In experiments on TiC (Fm-3m), the mean surface energy is 1.19 J/m² (face). Within DFT (PBEsol), the (110) face of rock-salt TiC (7.6 Å thick film) is found to have a surface energy of 3.95 J/m2.

Within DFT (LDA), a (111) slab of Ni (roughly 14 angstroms thick) is found to have a total magnetic moment per atom of 0.58 μ_B/atom.

Within DFT (PBE), a (11$\bar{2}$0) slab of ordered Sc$_{0.5}$In$_{0.5}$N (thickness ≈ 7 Å, Ga substituted for the outermost Sc) is found to have an ionization potential (IP) of 5.62 eV.

Within PW91, substitutional phosphorus on the sulfur site (P$_{\mathrm{S}}$) (next to 1 Cd and 3 Hg) in trigonal ordered Cd$_{0.5}$Hg$_{0.5}$S in P3m1 (substituted fraction x = 1/18) is found to have a calculated largest E$_{g}$ near the Fermi energy of 0.208 eV and a calculated E$_{gap}$ (HOMO-LUMO) of 0.000 eV.

A neutral As vacancy in In3P2As in Imm2 (30-atom cell, from the pure elements) was studied in DFT (PBE) (remark: doubtful: it includes the strain energy of another functional's geometry), where its defect formation enthalpy ΔH$_{f}$ equals 2.10 eV.

The (010) face of orthorhombic ordered PtGe$_{0.5}$Si$_{0.5}$ in Pmc2$_{1}$ (12.2 Å thick film) was studied in DFT (PBE), where its mean NN distance equals 2.420 Å, its distance between the top and bottom atomic planes of the slab equals 10.67 Å and its shortest interatomic distance equals 2.340 Å.

A neutral oxygen-site vacancy (V$_{\mathrm{O}}$) in rhombohedral Li$_{2}$O in R$\bar{3}$m (biaxial ε$_{∥}$ = +1.6% on (111), 24 atoms/cell) was studied in DFT (PBEsol), where its mean outward displacement of first-shell atoms from the defect site equals 0.071 Å and its maximum host-atom displacement equals 0.075 Å.

rhombohedral InGaNAs in R3m was studied in PET-MAD-S 1.6 (machine-learned potential), where its elastic stiffness coefficient c$_{44}$ equals 31.29 GPa.

Within DFT (PBE), the (010) face of monoclinic Zr$_{2}$PtNi in P2$_{1}$/m (4.2 Å thick film) is found to have a surface energy of 1.71 J/m2.

Within DFT (LDA), Sr6SiGeO2 in Imm2 (remark: doubtful: it includes the strain energy of another functional's geometry) is found to have an E$_{form}$ of -1.57 eV atom⁻¹.

monoclinic Ni$_{2}$Al$_{5}$ in C2/m was studied in PET-OMat-S (machine-learned potential), where its average volume per atom equals 14.0 Å³ per atom.

Zr4Ni2N in Fd-3m was studied in DFT (PBEsol), where its mean density of states in a window of roughly ±0.4 eV centred on E$_{F}$ equals 0.952 states/eV per atom.